Computed values

[DFT-r2SCAN] titanium substituting for Co at the Σ3 (112)[11̄0] symmetric tilt grain boundary in fluorite CoSi₂, solute coverage 0.96 atoms/nm² (remark: not checked against measurements): segregation energy from the same sort of site in bulk CoSi₂ (negative if bound) at the most stable site = -0.50 eV